DFT results

formula & space group & case & theory & remark & result & experimental value \\
\hline
Hg$_4$Cd$_4$Te$_3$SSe$_4$ & R3m, rhombohedral & - & PBEsol & - & E$_f$ -0.3 eV atom⁻¹ & - \\
Li5AlO4 & Pmmn & - & PBE0@PBE & - & calculated min. direct gap 7.581 eV & - \\
fcc Ag & - & - & PBE & - & unit cell dimension a 4.150 Å & a = 4.09 Å (fcc, 300 K, derived from recommended density) \\
Al$_2$NiRu & P4/mmm, tetragonal & - & PBEsol & - & D(E) averaged from about 0.2 eV below to about 0.2 eV above E$_F$ 0.351 states/eV per atom; average band velocity magnitude at E$_F$ 5.318 10⁵ m/s; Hill shear modulus 108.7 GPa; VRH Young's modulus 274.4 GPa; elastic stiffness coefficient c$_{11}$ 303.2 GPa; elastic stiffness coefficient c$_{12}$ 141.2 GPa & - \\
SnSiGe2 & P3m1 & B substituting for Si (site 3 of 3), 1 in 9 & PBE & - & substitutional energy 1.2 eV & - \\
TiS & - & (10-10) film, about 8 Å thick, with Te for the outermost S & r2SCAN & - & D(E) averaged from about 0.2 eV below to about 0.2 eV above E$_F$ 0.626 states/eV per atom; spin polarization near the Fermi level 47.92 %; maximum site-projected spin moment 0.740 μB & - \\
rhombohedral GeTe (11$\bar{2}$0) surface & - & 4.2 Å thick film & LDA & - & electron affinity (EA) 4.2 eV & GeTe (R3m): electron affinity = 4.2 eV (2e+20 carriers per cm³, from Al-Al2O3-GeTe junction, tunnelling) \\
GaLa$_3$ & Pm$\bar{3}$m, cubic & - & PW91 & doubtful: it includes the strain energy of another functional's geometry & E$_f$ -0.3 eV atom⁻¹ & - \\
Ni2SbTe2 & P63/mmc & (11-20) surface, 5.8 Å film & MACE-MPA-0 (machine-learned potential) & - & surface energy σ 0.7 J/m² & - \\
BiSb$_3$S$_3$Te$_3$ & Cm, monoclinic & 2D sheet, 1-layer & HSE06@PBE & - & calculated min. direct gap 1.427 eV & - \\
tetragonal rutile VO$_2$ (001) surface & - & 4.3 Å thick film & r2SCAN & - & maximum site-projected spin moment 0.733 μB & - \\
GeSi$_2$N$_4$ (010) surface & P2$_1$/m, monoclinic & 7.5 Å thick film & PBE & - & calculated band gap E$_g$ 0.9 eV & - \\